First-principles data

At the DFT-r2SCAN level, K3NaCrCl6 (R-3m, #166) (at 8 GPa) shows a density of states within about 0.4 eV of the Fermi energy of 0.208 states/eV per atom, a spin polarisation in the vicinity of the Fermi level of 100 % and a maximum site-projected spin moment of 3.746 μB.
At the DFT-r2SCAN level, LiNi6In3Sb3 (P-6m2, #187) shows a density of states within about 0.4 eV of the Fermi energy of 0.465 states/eV per atom.
According to DFT-PBEsol, ZrCo6Ge3Si3 (P-6m2, #187) (at 3 GPa) has a density of states within about 0.4 eV of the Fermi energy of 0.656 states/eV per atom.
According to r2SCAN+D3(BJ), Ga8N5P3 (P3m1, #156) has a density of states within about 0.4 eV of the Fermi energy of 0.252 states/eV per atom.
At the DFT-PBE level, CuTe (P63mc, #186) shows a density of states within about 0.4 eV of the Fermi energy of 0.678 states/eV per atom.
According to DFT (LDA), Mo3C2 (Pnma) has a density of states within about 0.4 eV of the Fermi energy of 0.457 states/eV per atom.
At the DFT-r2SCAN level, Rb2Sr8Si3S5 (Fmm2, #42) (remark: doubtful) shows a density of states within about 0.4 eV of the Fermi energy of 0.472 states/eV per atom.
According to PBE+D3(BJ), WMoS2Te2 (Pm, #6) has a density of states within about 0.4 eV of the Fermi energy of 0.313 states/eV per atom.
At the DFT-PBE level, CoAs2 (Pa-3, #205) shows a density of states within about 0.4 eV of the Fermi energy of 0.856 states/eV per atom and an energy relative to the P21/c phase of 183.2 meV/atom.
According to GFN1-xTB (tight binding), NbW3S7Se (Pm) (+1.5% uniaxial strain along [010]) has a density of states within about 0.4 eV of the Fermi energy of 0.329 states/eV per atom, an E(ε) − E(0) of 1.974 meV/atom and a σ (uniaxial, tension positive) of 2.301 GPa.
According to DFT (LDA), Mg3Cu2O4Cl2 (I4/mmm) has a density of states within about 0.4 eV of the Fermi energy of 0.147 states/eV per atom.
According to DFT-PBE, La4MnFe3Si4 (P-4m2, #115) has a density of states within about 0.4 eV of the Fermi energy of 0.909 states/eV per atom, a spin polarisation in the vicinity of the Fermi level of -18.45 % and a maximum site-projected spin moment of 2.777 μB.
According to DFT (LDA), Re2MoO9 (P4/mmm, #123) has a density of states within about 0.4 eV of the Fermi energy of 0.176 states/eV per atom.
According to DFT (LDA), Si7C4Ge3 (R3m) (at 1 GPa) has a density of states within about 0.4 eV of the Fermi energy of 0.239 states/eV per atom.
At the DFT-r2SCAN level, W2V2SeTe7 (P3m1, #156) shows a density of states within about 0.4 eV of the Fermi energy of 0.169 states/eV per atom, a spin polarisation in the vicinity of the Fermi level of 4.87 % and a maximum site-projected spin moment of 1.178 μB.
According to DFT-PBEsol, Pt10GaAlP2 (Pmmm, #47) (uniaxial [100] strain of -1.5%) has a density of states within about 0.4 eV of the Fermi energy of 0.209 states/eV per atom, an E(ε) − E(0) of 1.663 meV/atom and a σ (uniaxial, tension positive) of -2.347 GPa.
At the r2SCAN+rVV10 level, Co2NiPtGe2Si2 (I4mm, #107) (remark: doubtful) shows a density of states within about 0.4 eV of the Fermi energy of 0.500 states/eV per atom.
According to LAK, Bi (C2/m, #12) has a density of states within about 0.4 eV of the Fermi energy of 0.532 states/eV per atom.
At the AM05 level, Co4GeSi3 (P21, #4) shows a density of states within about 0.4 eV of the Fermi energy of 0.396 states/eV per atom.
At the DFT-PBE level, HfWO4 (Pmn21) (-1.2% biaxial strain in the (001) plane) shows a density of states within about 0.4 eV of the Fermi energy of 0.329 states/eV per atom, an E(ε) − E(0) of 2.713 meV/atom and an average in-plane stress (tensile positive) of -3.071 GPa.
At the DFT-PBEsol level, Ta2MoC3 (C2/m, #12) (uniaxial [001] strain of +1.5%) shows a density of states within about 0.4 eV of the Fermi energy of 0.401 states/eV per atom, an E(ε) − E(0) of 3.577 meV/atom and a σ (uniaxial, tension positive) of 7.095 GPa.
According to DFT-PBEsol, TiPt3Al8 (C222) (on the lattice of TiCu3Al8) has a density of states within about 0.4 eV of the Fermi energy of 0.477 states/eV per atom.
According to DFT-PBE, Pt10In2CS (Pmmm, #47) (at 6 GPa) has a density of states within about 0.4 eV of the Fermi energy of 0.376 states/eV per atom.
At the DFT-PBEsol level, MgTi4O8 (R-3m, #166) (under biaxial strain of +1.5% in the (0001) plane, other dimensions fixed) shows a density of states within about 0.4 eV of the Fermi energy of 0.334 states/eV per atom, an E(ε) − E(0) of 5.587 meV/atom and an average in-plane stress (tensile positive) of 5.373 GPa.
According to DFT-r2SCAN, Au5CuSn6 (P-3m1, #164) has a density of states within about 0.4 eV of the Fermi energy of 0.318 states/eV per atom.
According to DFT (LDA), Ta4SnSe10 (R3m, #160) has a density of states within about 0.4 eV of the Fermi energy of 0.639 states/eV per atom.
At the DFT (LDA) level, NbReS2Te2 (Pmn21, #31) (ε_biax = -1.2% in the (001) plane) shows a density of states within about 0.4 eV of the Fermi energy of 0.373 states/eV per atom, an E(ε) − E(0) of 3.320 meV/atom and an average in-plane stress (tensile positive) of -2.288 GPa.
According to WC, Ru3AuAlB7 (Pm, #6) (under biaxial strain of +2% in the (001) plane, other dimensions fixed) has a density of states within about 0.4 eV of the Fermi energy of 0.297 states/eV per atom.
At the r2SCAN+rVV10 level, NbMo2ReS8 (P3m1, #156) (ε_biax = -3% in the (0001) plane) shows a density of states within about 0.4 eV of the Fermi energy of 0.334 states/eV per atom and a spin polarisation in the vicinity of the Fermi level of 25.23 %.
According to SCAN, Ta2Al3C4 (P63/mmc, #194) has a density of states within about 0.4 eV of the Fermi energy of 0.130 states/eV per atom.
According to vdW-DF2, Al4HfZrC5 (R3m, #160) (ε_biax = +2.4% in the (0001) plane) has a density of states within about 0.4 eV of the Fermi energy of 0.153 states/eV per atom.
According to DFT-PBE, MoSi2C3 (P3m1, #156) has a density of states within about 0.4 eV of the Fermi energy of 0.277 states/eV per atom.